At the r2SCAN+rVV10//rev-vdW-DF2 level, the reaction 3/2 Mo(s) + O3(g) → 3/2 MoO2(s) (remark: not checked against measurements) shows an electronic reaction energy of -11.53 eV, a reaction free energy with each gas at 1 bar (200 °C) of -10.45 eV, a reaction free energy with each gas at 1 bar (300 °C) of -10.24 eV and a reaction free energy with each gas at 1 bar (400 °C) of -10.03 eV. At the HSE06 hybrid DFT level, Zn on La's site in hexagonal La2O3 (space group P-3m1) (remark: r2SCAN misplaces the host's 4f levels; the host's gap may be too narrow; not checked against measurements) shows a transition level above valence band (+1/-1) of 1.33 eV, a transition level below conduction band (+1/-1) of 3.94 eV, a transition level above valence band (-1/-3) of 4.58 eV and a transition level below conduction band (-1/-3) of 0.70 eV. At the HSE06 on r2SCAN geometries level, an O atom (neighbours Ga at 1.92 Å (which has 4 O), Zn at 2.03 Å (4 O), Zn at 2.07 Å (3 O), In at 2.12 Å (5 O); 2.48 Å from the defect) at an O vacancy (charge 0; the missing O was bonded to 2 In and 1 Zn; nearest metals Zn at 1.7 Å, In at 1.9 Å, In at 2.4 Å, Zn at 2.9 Å and Zn at 3.1 Å) in amorphous InGaZnO4 generated with a cooling rate of 270 K/ps (remark: such values missed their lab check; a learned potential made the glass) shows a quadrupole coupling C_Q of ¹⁷O of -2.85 MHz and a field-gradient asymmetry η of 0.57. At the PBEsol + Landauer transport level, the Σ19 (116)[1-10] symmetric tilt grain boundary in CsCl-type IrAl (remark: the same calculation in r2SCAN missed its lab check on pure metals' clean boundaries) shows a specific resistance of 4.54 fΩ m², a mean electron reflection probability of 60.5 % and a Landauer conductance per area of 0.1332 ×10¹⁵ S/m². According to HSE06 hybrid DFT, Pca2₁ HfO2 with Lu on 3.12% and Nb on 3.12% of the cation sites (stress-free, one quasi-random Hf30LuNbO64 cell, single domain, axis 1 the long one and 3 along the polarization as counted from fluorite) (remark: not checked against measurements) has an elastic constant C44 of 98 GPa, an elastic constant C55 of 89 GPa and an elastic constant C66 of 133 GPa. According to PBEsol ΔSCF on r2SCAN+rVV10 geometries, a Ru atom (bonded to 10 C) of intact adsorbed Ru(EtCp)2 on Ru(0001)-p(2×2)-O (θ = 1/4, hcp sites) (coverage 0.99 per nm²) (remark: not checked against measurements; less sure for a transition metal in a compound) has a core-level Ru 3d5/2 binding-energy shift (relative to Ru bonded to 10 C in gaseous Ru(EtCp)2, after adding the adsorbate-free surface's work function) of -0.12 eV. At the PBEsol ΔSCF on r2SCAN geometries level, a substitutional selenium impurity at the oxygen site in monoclinic hafnium oxide (space group P2_1/c) (charge 0, on the O site with 3 Hf at 2.04 to 2.14 Å, atom: O with 4 Hf at 2.06 to 2.26 Å, 4.3 Å from the defect) (remark: such values missed their lab check) shows a core-level O 1s binding-energy shift (relative to the same site in the perfect crystal) of 0.33 eV and a core-level O 1s binding-energy shift (relative to the mean over O's sites in the perfect crystal) of 0.57 eV. At the harmonic transition-state theory on optB88-vdW//rev-vdW-DF2 level, CH3CNHCH3* → CH3CNHCH2* + H* on Ni/Si-terminated NiSi(111) (remark: the same calculation in rev-vdW-DF2 missed its lab check on barriers) shows a log10 of the forward rate constant in s⁻¹ (200 °C) of -3.7, a log10 of the forward rate constant in s⁻¹ (300 °C) of -0.8, a log10 of the forward rate constant in s⁻¹ (400 °C) of 1.3 and a log10 of the backward rate constant in s⁻¹ (300 °C, per site at unit coverages) of -2.2. According to r2SCAN+rVV10//rev-vdW-DF2, CH2NH* → CH2N* + H* on the Mo/Si-terminated (110) surface of tetragonal MoSi2 (remark: not checked against measurements) has a reaction energy (each species adsorbed separately) of 0.10 eV. According to RPBE on r2SCAN geometries, dissolved Cu in IrO2 (space group P42/mnm) (rich limits set by the pure elements or spontaneous vacancies, ignoring other compounds) (remark: not checked against measurements; a structure wasn't relaxed in its final electronic state; this route is in doubt) has an equilibrium activation energy of diffusion as an interstitial, from its most stable site (Ir-rich) of 2.48 eV and an equilibrium activation energy of diffusion as an interstitial, from its most stable site (O-rich) of 4.30 eV. According to HSE06 hybrid DFT, the hydrogen interstitial in β-silicon nitride (charge +1) has a distance from H to Si (the 4th to 6th nearest Si) of 2.45 Å, a stretching force constant between H and Si (the 4th to 6th nearest Si) of 2.2 eV/Å², a distance from H to N (the 3rd to 5th nearest N) of 2.45 Å and a stretching force constant between H and N (the 3rd to 5th nearest N) of -0.3 eV/Å². At the HSE06-D3//r2SCAN+rVV10 level, AlMe2Cl adsorbed on bare monoclinic ZrO2(001) (coverage 0.93 per nm², intact) (remark: not checked against measurements; counts from the monomer, though the vapour can be largely dimers; the surface is metastable, as it has a lower form; at best metastable, as a reacted form is lower in r2SCAN+rVV10; a bond of the surface opens) shows an adsorption energy (negative if bound) of -3.52 eV. At the LC-ωPBE-D3(BJ)/SMD//B3LYP-D4 level, the reaction SiF3-SiH3 + OH⁻ (Si-Si cleavage, aqueous, Si cluster model) (3 further explicit waters, etchant at 1 mol/L, associative path) (remark: this method missed its lab check) shows a Gibbs energy barrier at 25 °C (largest rise from the reactants or any minimum reached first) of 91.6 kJ/mol and a log10 of the Eyring rate per bond in s⁻¹ (25 °C, 1 mol/L of etchant) of -3.2. At the ωB97M-V/SMD//B3LYP-D4 level, W–O bond cleavage in WO2(OH)-OWO2OH (a cluster model of WO3) by F⁻ in aqueous solution (3 further explicit waters, etchant at 1 mol/L, a path on which the metal first binds the new group) (remark: this method missed its lab check; includes the metal's uptake of water; the metal may hold too few waters; forms with a further bridge, which can be much lower, were left out) shows an electronic energy of the reactant complex relative to the separated reactants of -106.4 kJ/mol, an electronic energy of the first transition state relative to the separated reactants (W-F forms and H transfer) of -88.9 kJ/mol, an electronic energy of the first intermediate relative to the separated reactants (with the bond whole and a new group other than water on the metal) of -154.4 kJ/mol, an electronic energy of the second transition state relative to the separated reactants (H transfer) of -119.7 kJ/mol, an electronic energy of the second intermediate relative to the separated reactants (with the bond whole and a new group other than water on the metal) of -129.2 kJ/mol and an electronic energy of the third transition state relative to the separated reactants (W-O breaks) of -111.1 kJ/mol. At the LAK on r2SCAN geometries level, a Ga atom (bonded to 4 O; 3.62 Å from the defect) at an O vacancy holding one H (charge +1; as H on metal; the missing O was bonded to 2 In, 1 Ga and 1 Zn; nearest metals Ga at 2.0 Å, In at 2.3 Å, In at 2.5 Å, Zn at 2.5 Å and In at 3.4 Å) in a-In–Ga–Zn–O with cation ratio In:Ga:Zn = 5:1:3 (remark: such values missed their lab check; a learned potential made the glass) shows a quadrupole coupling C_Q of ⁷¹Ga of 13.0 MHz. According to optB88-vdW//r2SCAN+rVV10, tricarbonyl(trimethylenemethane)ruthenium adsorbed on a full inhibitor layer of butylphosphonic acid (bound by BuPO3H2 + OH* → PC4H10O3* + H2O; 5.4 per nm²) on a-Al2O3 slab with 7.2 surface OH per nm² (1.11 nm² cell) (remark: not checked against measurements; one patch of a glass that a learned potential made; the reference layer relaxed to a lower form; the slab has a lower form) has a molecular adsorption energy (negative if bound) of -0.75 eV. At the RPBE level, diffusion of the interstitial N along the Σ5 (210)[001] symmetric tilt grain boundary in L12 Al3Sc (remark: not checked against measurements) shows a migration barrier (along [001]) of 0.77 eV, a migration barrier (along [1-20]) of 0.93 eV, a migration barrier in the easiest direction minus the bulk's of -0.13 eV and a migration barrier in the easiest direction minus the bulk's, plus the segregation energy of -0.83 eV. According to ωB97M-V//ωB97X-D3(BJ), the gas-phase reaction MoOCl4 + Si(OOH)(OSiH3)3 → MoO(OOSi(OSiH3)3)Cl3 + HCl (second reactant: a molecular model of a hydroperoxide; surface modeled: silica) has a Eckart tunneling factor at the highest transition state (100 °C) of 1.5, a Eckart tunneling factor at the highest transition state (200 °C) of 1.3, a Eckart tunneling factor at the highest transition state (300 °C) of 1.2 and a Eckart tunneling factor at the highest transition state (400 °C) of 1.1. At the RPBE on r2SCAN+rVV10 geometries level, one Ag atom on free-standing pristine monolayer 1H-WS2 (remark: not checked against measurements) shows a barrier to pass through the sheet from where it lands of 8.09 eV. At the r2SCAN+rVV10 level, one K atom on free-standing graphene with a hexavacancy (one ring removed) (where it lands) shows a Bader charge of K of 0.84 e, a Hirshfeld moment of K of 0.02 μB, a net spin moment of 1 μB and a shortest K-C distance of 2.87 Å. At the r2SCAN+rVV10 level, ClF3 adsorbed on Cl-terminated Si(100)-(2×1) with one Cl per dimer atom (coverage 0.85 per nm², intact) (remark: not checked against measurements; at best metastable, as a reacted form is lower in r2SCAN+rVV10) shows an adsorption energy (negative if bound) of -0.24 eV. According to transition-state theory on rev-vdW-DF2//r2SCAN+rVV10, the reaction F* + BF2* → BF3 (ligand's removal by a reducing agent's fragment; following BF3 → BF2* + F*; the grafted B is bonded to two Mo of the surface) on pristine Mo(110) surface (1.12 nm² cell) (remark: not checked against measurements; the products lie above the transition state) has a log10 of the rate constant of crossing the barrier in s⁻¹ (100 °C) of 7.8, a log10 of the rate constant of crossing the barrier in s⁻¹ (200 °C) of 8.7, a log10 of the rate constant of crossing the barrier in s⁻¹ (300 °C) of 9.3 and a log10 of the rate constant of crossing the barrier in s⁻¹ (400 °C) of 9.7. At the HSE06 hybrid DFT level, Gd on W's site in 2H-WS2 (space group P63/mmc) (remark: a charge may not be stable; not checked against measurements; 4f levels left out) shows a transition level above valence band (-2/-3) of 1.56 eV and a transition level below conduction band (-2/-3) of 0.03 eV. According to ωB97M(2)//PBE0-D3(BJ), the gas-phase reaction Ag(dmap) + H2O → Ag(OH) + Hdmap (dmap: 1-dimethylamino-2-propoxo) (remark: not checked against measurements; the saddle lies below the separated products; the reactants first form a complex; the barrier from the reactants' complex may be much higher) has an activation enthalpy at 298 K (one step, from separated reactants) of -62.8 kJ/mol.